Calculated properties

Cd6S2Se3Te [Cm], +1.6% biaxial strain in the (001) plane / PBE0-1/3 / calculated bandgap: 2.47 eV
Hf₃ZrS₅Te₃ [P3m1], +0.8% (0001) biaxial strain / sX-LDA / calculated bandgap: 0.00 eV
UOsB₄ [Cmmm] / r²SCAN / calculated bandgap: 0.00 eV
Mg2Si [Fm-3m] / HSE / calculated bandgap: 0.64 eV [expt.: band gap = 0.78 eV (antifluorite)]